First-principles data

Compound	Space group	Functional	Bulk elastic modulus [GPa]
SrCa2Al6	No. 191	r²SCAN	42
Ba3BiZr2O9	No. 164	r²SCAN	145